{"compound": "LiAl₂", "space_group": "Fm3̄m, No. 225", "method": "PET-OMat-S (machine-learned potential)", "formation enthalpy [eV/atom]": 0.20}
{"compound": "ordered CaSe₀.₂₅Te₀.₇₅", "space_group": "Cmmm, No. 65", "method": "PET-MAD-S 1.6 (machine-learned potential)", "formation enthalpy [eV/atom]": -2.02}
{"compound": "PbBi₂O₆", "space_group": "P3̄1m, No. 162", "method": "rMS-RPBEl", "remark": "doubtful: it includes the strain energy of another functional's geometry", "formation enthalpy [eV/atom]": -0.70}
{"compound": "Nb2V2Cr6CoNi", "space_group": "P2/m", "method": "r2SCAN+rVV10", "formation enthalpy [eV/atom]": 0.15}
{"compound": "Ga6AlN2P5", "space_group": "Cm", "method": "LDA", "remark": "doubtful: it includes the strain energy of another functional's geometry", "formation enthalpy [eV/atom]": -0.46}
{"compound": "Ti3NbCN3", "space_group": "Amm2", "method": "LAK", "remark": "doubtful: it includes the strain energy of another functional's geometry", "formation enthalpy [eV/atom]": -1.48}
{"compound": "MgTaRuAu", "space_group": "F4̄3m, No. 216", "method": "r²SCAN", "formation enthalpy [eV/atom]": -0.16}
{"compound": "Fe₂N", "space_group": "P3̄m1, No. 164", "method": "PET-OMat-S (machine-learned potential)", "formation enthalpy [eV/atom]": 0.03, "lab value": "Fe2N (phase not stated): formation enthalpy = -3.762 kJ/mol (298 K)"}
{"compound": "La₆IrO₁₂", "space_group": "R3̄, No. 148", "method": "PBEsol", "formation enthalpy [eV/atom]": -2.98}
{"compound": "NaAgC2", "space_group": "P42/mmc", "method": "r²SCAN", "formation enthalpy [eV/atom]": 0.45}
{"compound": "W2CoAl3", "space_group": "R-3m", "method": "r²SCAN", "formation enthalpy [eV/atom]": -0.26}
{"compound": "Pb₆CdSnSe₈", "space_group": "P2/m, No. 10", "method": "SevenNet-0 (machine-learned potential)", "formation enthalpy [eV/atom]": -0.54}